Within TASK, 2H beta-GaSe (-1% strain applied along the [0001] axis) is found to have a photon energy at which the absorption coefficient reaches 10 μm⁻¹ of 3.847 eV, a 589 nm reflectivity of 20.09 %, a 589 nm refractive index of 2.624, a 589 nm extinction coefficient of 0.000, a 193 nm refractive index of 1.835 and a 193 nm extinction coefficient of 1.885. As measured, unstrained GaSe (phase not stated) has a refractive index of 3 (at 514 nm, coarsely rounded value).

Ge$_2$Sn$_2$S$_3$Te (Cm) was studied in HSE, where its photon energy at which the absorption coefficient reaches 10 μm⁻¹ equals 0.600 eV, its 589 nm reflectivity equals 60.34 %, its 589 nm refractive index equals 5.642, its 589 nm extinction coefficient equals 3.577, its 193 nm refractive index equals 1.163 and its 193 nm extinction coefficient equals 2.075.

Within LAK, PbGe$_2$SSe$_2$ (Imm2) (P = 4 GPa) is found to have a photon energy at which the absorption coefficient reaches 10 μm⁻¹ of 1.534 eV, a 589 nm reflectivity of 46.68 %, a 589 nm refractive index of 4.650, a 589 nm extinction coefficient of 1.720, a 193 nm refractive index of 1.105 and a 193 nm extinction coefficient of 2.012.

Within HSE06+D3, SiSSe (P21/c) (+2% uniaxial strain along [001], other dimensions held) is found to have a photon energy at which the absorption coefficient reaches 10 μm⁻¹ of 4.341 eV, a 589 nm reflectivity of 14.57 %, a 589 nm refractive index of 2.235, a 589 nm extinction coefficient of 0.000, a 193 nm refractive index of 2.864 and a 193 nm extinction coefficient of 1.092.

Ba$_2$BiTaO$_6$ (R$\bar{3}$) was studied in vdW-DF-cx, where its photon energy at which the absorption coefficient reaches 10 μm⁻¹ equals 3.194 eV, its 589 nm reflectivity equals 19.41 %, its 589 nm refractive index equals 2.575, its 589 nm extinction coefficient equals 0.000, its 193 nm refractive index equals 1.779 and its 193 nm extinction coefficient equals 1.327.

Cs$_4$Ag$_2$PBi (Amm2) was studied in r²SCAN, where its photon energy at which the absorption coefficient reaches 10 μm⁻¹ equals 1.961 eV, its 589 nm reflectivity equals 32.95 %, its 589 nm refractive index equals 3.534, its 589 nm extinction coefficient equals 0.726, its 193 nm refractive index equals 1.081 and its 193 nm extinction coefficient equals 1.046.

Within HSE, LaCuO$_2$ (P6$_3$/mmc) is found to have a photon energy at which the absorption coefficient reaches 10 μm⁻¹ of 4.017 eV, a 589 nm reflectivity of 11.24 %, a 589 nm refractive index of 2.009, a 589 nm extinction coefficient of 0.000, a 193 nm refractive index of 1.846 and a 193 nm extinction coefficient of 0.598.

Within GGA-PBEsol, TlSrF3 (Pm-3m) (on the lattice of TlYbF3) is found to have a photon energy at which the absorption coefficient reaches 10 μm⁻¹ of 4.471 eV, a 589 nm reflectivity of 9.673 %, a 589 nm refractive index of 1.903, a 589 nm extinction coefficient of 0.000, a 193 nm refractive index of 2.107 and a 193 nm extinction coefficient of 0.889.

BeCu2GeS4 (I-4) (-0.5% biaxial strain in the (001) plane) was studied in r²SCAN, where its photon energy at which the absorption coefficient reaches 10 μm⁻¹ equals 2.010 eV, its 589 nm reflectivity equals 33.70 %, its 589 nm refractive index equals 3.575, its 589 nm extinction coefficient equals 0.799, its 193 nm refractive index equals 2.305 and its 193 nm extinction coefficient equals 1.288.

Within r²SCAN, double perovskite La$_2$FeCoO$_6$ (R$\bar{3}$) is found to have a photon energy at which the absorption coefficient reaches 10 μm⁻¹ of 1.667 eV, a 589 nm reflectivity of 30.32 %, a 589 nm refractive index of 3.381, a 589 nm extinction coefficient of 0.464, a 193 nm refractive index of 2.577 and a 193 nm extinction coefficient of 1.061.

Mg$_2$CuGaSe$_4$ (I$\bar{4}$) (P = 6 GPa) was studied in r²SCAN, where its photon energy at which the absorption coefficient reaches 10 μm⁻¹ equals 2.775 eV, its 589 nm reflectivity equals 21.80 %, its 589 nm refractive index equals 2.748, its 589 nm extinction coefficient equals 0.092, its 193 nm refractive index equals 2.784 and its 193 nm extinction coefficient equals 1.758.

Within GGA-PBEsol, CeNiGe (P6$_3$/mmc) is found to have a photon energy at which the absorption coefficient reaches 10 μm⁻¹ of 0.312 eV, a 589 nm reflectivity of 52.88 %, a 589 nm refractive index of 2.913, a 589 nm extinction coefficient of 3.068, a 193 nm refractive index of 1.858 and a 193 nm extinction coefficient of 2.370.

GeH$_4$ (C2/c) was studied in GW (G₀W₀@HSE06), where its photon energy at which the absorption coefficient reaches 10 μm⁻¹ equals 5.218 eV, its 589 nm reflectivity equals 10.22 %, its 589 nm refractive index equals 1.940, its 589 nm extinction coefficient equals 0.000, its 193 nm refractive index equals 1.827 and its 193 nm extinction coefficient equals 1.284.

Pb2BiNbO6 (C2/m) was studied in M06-SX, where its photon energy at which the absorption coefficient reaches 10 μm⁻¹ equals 4.055 eV, its 589 nm reflectivity equals 19.24 %, its 589 nm refractive index equals 2.563, its 589 nm extinction coefficient equals 0.000, its 193 nm refractive index equals 2.373 and its 193 nm extinction coefficient equals 1.792.

AlHf$_2$NbO$_8$ (I$\bar{4}$m2) was studied in HLE17, where its photon energy at which the absorption coefficient reaches 10 μm⁻¹ equals 4.222 eV, its 589 nm reflectivity equals 13.20 %, its 589 nm refractive index equals 2.142, its 589 nm extinction coefficient equals 0.000, its 193 nm refractive index equals 2.496 and its 193 nm extinction coefficient equals 1.080.

Ba$_3$PbO$_4$ (Amm2) was studied in r²SCAN, where its photon energy at which the absorption coefficient reaches 10 μm⁻¹ equals 3.197 eV, its 589 nm reflectivity equals 16.37 %, its 589 nm refractive index equals 2.359, its 589 nm extinction coefficient equals 0.000, its 193 nm refractive index equals 1.732 and its 193 nm extinction coefficient equals 0.867.

Within mBEEF, orthorhombic GeTe is found to have a photon energy at which the absorption coefficient reaches 10 μm⁻¹ of 0.747 eV, a 589 nm reflectivity of 70.30 %, a 589 nm refractive index of 4.183, a 589 nm extinction coefficient of 5.428, a 193 nm refractive index of 1.353 and a 193 nm extinction coefficient of 1.659. As measured, GeTe (R3m) has a refractive index of 6 (polycrystal, 298 K, zero-frequency limit, electronic part only).

KCO2H (Cmcm) was studied in r2SCANh (remark: doubtful: the result may owe much to the strain of another method's geometry), where its photon energy at which the absorption coefficient reaches 10 μm⁻¹ equals 7.038 eV.

Within GGA-PBEsol, Sn$_3$P$_4$ (P$\bar{4}$3m) is found to have a photon energy at which the absorption coefficient reaches 10 μm⁻¹ of 1.459 eV, a 589 nm reflectivity of 49.82 %, a 589 nm refractive index of 4.894, a 589 nm extinction coefficient of 2.068, a 193 nm refractive index of 0.949 and a 193 nm extinction coefficient of 2.482.

Within SCAN+rVV10, CuCNSe (P63mc) is found to have a photon energy at which the absorption coefficient reaches 10 μm⁻¹ of 3.396 eV, a 589 nm reflectivity of 17.81 %, a 589 nm refractive index of 2.460, a 589 nm extinction coefficient of 0.005, a 193 nm refractive index of 1.764 and a 193 nm extinction coefficient of 0.728.

MgZnC (P-43m) was studied in HSE, where its photon energy at which the absorption coefficient reaches 10 μm⁻¹ equals 3.075 eV, its 589 nm reflectivity equals 26.54 %, its 589 nm refractive index equals 3.114, its 589 nm extinction coefficient equals 0.173, its 193 nm refractive index equals 2.508 and its 193 nm extinction coefficient equals 1.713.

Within B3PW91, Li$_2$BaSiO$_4$ (I$\bar{4}$2m) is found to have a photon energy at which the absorption coefficient reaches 10 μm⁻¹ of 7.882 eV, a 589 nm reflectivity of 6.599 %, a 589 nm refractive index of 1.691, a 589 nm extinction coefficient of 0.000, a 193 nm refractive index of 1.900 and a 193 nm extinction coefficient of 0.000.

CsKTeF$_6$ (P312) (shear strain of +3.6% between the [0001] and [11$\bar{2}$0] directions) was studied in GGA-PBEsol, where its photon energy at which the absorption coefficient reaches 10 μm⁻¹ equals 4.295 eV, its 589 nm reflectivity equals 5.592 %, its 589 nm refractive index equals 1.619, its 589 nm extinction coefficient equals 0.000, its 193 nm refractive index equals 1.639 and its 193 nm extinction coefficient equals 0.001.

Within r²SCAN, PNbO$_4$ (C2/c) is found to have a photon energy at which the absorption coefficient reaches 10 μm⁻¹ of 3.145 eV, a 589 nm reflectivity of 15.75 %, a 589 nm refractive index of 2.316, a 589 nm extinction coefficient of 0.000, a 193 nm refractive index of 2.009 and a 193 nm extinction coefficient of 1.169.